Simulation summary

ωB97M-V//ωB97X-D3(BJ) gives the gas-phase dissociative electron attachment e⁻ + Cu(acac)(C2Me2) → Cu(acac)⁻ + MeC≡CMe (C2Me2: 2-butyne, acac: acetylacetonato) (remark: not checked against measurements) a minimum energy thermochemically required for the reaction at 0 K of 1.24 eV.